First-principles data

* breaking of the Si–C bond in SiF₃-CH₂SiH₃ (model cluster for SiC or SiCO) by aqueous H₃PO₄, 3 additional explicit H₂O, etchant at 1 mol L⁻¹, associative reaction path: ωB97M-V/SMD//B3LYP-D4 (remark: this method missed its lab check) gas-phase electronic contribution to ΔG‡ at 25 °C 7.2 kJ mol⁻¹, implicit-solvent correction to the activation free energy at 25 °C 78.1 kJ mol⁻¹, ZPE contribution to ΔG‡ at 25 °C 1.2 kJ mol⁻¹, thermal enthalpy contribution to the Gibbs free energy of activation at 25 °C -4.7 kJ mol⁻¹, ΔG‡ − ΔH‡ at 25 °C (entropic term, −TΔS‡) 67.6 kJ mol⁻¹
* a-In-Ga-O (cation ratio In:Ga = 1:5), O atom (bonded to 1 In and 2 Ga at 1.84 to 2.12 Å), pristine structure from quench run 4: LAK on r2SCAN geometries (remark: such values missed their lab check; a learned potential made the glass) ¹⁷O quadrupole coupling constant (C_Q) 5.05 MHz
* zircon-type ZrSiO₄, Si-site vacancy (V_Si), total magnetic moment 0 μB for q = -2 and 1 μB for q = -3, metastable configuration at q = -3: HSE (remark: one charge is never the lowest (negative U); such values missed their lab check) PL FWHM (0 K, hole capture, initial charge -3) 0.54 eV
* HfO₂ (Pca2₁, no. 29), Ta–Al defect pair (Ta_Hf–Al_Hf), charge -1, spin 1/2, about C1 symmetry, nucleus: Hf with 7 O at 2.08 to 2.26 Å, 3.36 Å from the atom with the most spin: HSE (remark: the electron may be partly the host's own) N↑ − N↓ in the atom's Voronoi cell 0.007 electrons, Nd↑ − Nd↓ in the atom's PAW sphere 0.007 electrons